DFT (LDA) run on CuSn3O4 (P4mm) finished: electronic DOS in a window of about ±0.2 eV centered on the Fermi energy = 0.210 states/eV per atom
PW91 run on trigonal In2Cu (P-3m1, no. 164) finished: electronic DOS in a window of about ±0.2 eV centered on the Fermi energy = 0.355 states/eV per atom, ⟨v_F⟩ = 11.05 10⁵ m/s
DFT-PBE run on PtPdGe2 (Pmc21), on the lattice of PtNiGe2 finished: electronic DOS in a window of about ±0.2 eV centered on the Fermi energy = 0.233 states/eV per atom
DFT-PBEsol run on PrNi2B2C (I4/mmm), +1.2% biaxial strain in the (110) plane (remark: doubtful: the cells may be in different spin or electronic states, so their differences needn't come from the stated change) finished: electronic DOS in a window of about ±0.2 eV centered on the Fermi energy = 1.590 states/eV per atom, spin polarisation in the vicinity of the Fermi level = 70.64 %, maximum atom-resolved spin moment = 1.740 Bohr magnetons, elastic strain energy = 2.199 meV/atom
RPBE run on Ti2GeO (Cmmm) finished: electronic DOS in a window of about ±0.2 eV centered on the Fermi energy = 0.349 states/eV per atom, ⟨v_F⟩ = 3.467 10⁵ m/s
r²SCAN+rVV10 run on HoN (Fm-3m) (remark: doubtful) finished: electronic DOS in a window of about ±0.2 eV centered on the Fermi energy = 0.009 states/eV per atom
DFT-PBE run on IrIn (Pm-3m), +2% biaxial strain in the (001) plane finished: electronic DOS in a window of about ±0.2 eV centered on the Fermi energy = 0.580 states/eV per atom, ⟨v_F⟩ = 3.611 10⁵ m/s, elastic strain energy = -0.772 meV/atom, direction-averaged in-plane stress σ_ip (positive for tension) = 1.344 GPa
DFT-PBEsol run on Co2PBr (P-6m2), -1.5% biaxial strain in the (0001) plane, other dimensions held (remark: doubtful) finished: electronic DOS in a window of about ±0.2 eV centered on the Fermi energy = 0.448 states/eV per atom
DFT-PBEsol run on trigonal ZrNb2N3 (P-3m1, no. 164), with the lattice vectors of TaNb2N3 finished: electronic DOS in a window of about ±0.2 eV centered on the Fermi energy = 0.420 states/eV per atom
LAK run on tetragonal La2Ti2O5Se (P4/mmm, no. 123) finished: electronic DOS in a window of about ±0.2 eV centered on the Fermi energy = 0.368 states/eV per atom
revPBE run on rutile NbO2 (P42/mnm), at 6 GPa finished: electronic DOS in a window of about ±0.2 eV centered on the Fermi energy = 0.507 states/eV per atom
DFT-PBEsol run on hexagonal Mn3Ru3AsP2 (P-6, no. 174) finished: electronic DOS in a window of about ±0.2 eV centered on the Fermi energy = 0.645 states/eV per atom, spin polarisation in the vicinity of the Fermi level = -6.06 %, maximum atom-resolved spin moment = 3.377 Bohr magnetons